First-principles data

Mn on Ga's site in wurtzite GaN in P63mc (charge -1, spin 5/2, about C3v symmetry, nucleus: Ga with 4 N at 1.91 to 1.96 Å, 3.18 Å from the atom with the most spin, mean of 3 alike) was studied in HSE06 (remark: the isotropic part lacks core polarization), where its isotropic hyperfine parameter a(⁶⁹Ga) equals 8.38 MHz and its dipolar hyperfine coupling T(⁶⁹Ga) (A∥ = A_iso + 2T) equals 0.61 MHz.